Computed values

* hexagonal MoSSe (P6_3mc, no. 186): r2SCAN+rVV10 computed smallest direct gap 1.706 eV
* trigonal Al2CS (P3m1, no. 156): DFT-LDA computed smallest direct gap 2.150 eV
* Si3H, two-dimensional crystal, F substitution at the outermost H sites: HSE06 hybrid DFT computed smallest direct gap 2.104 eV
* CsO (Immm), (010) surface, 12.7 Å film: r2SCAN meta-GGA computed smallest direct gap 1.629 eV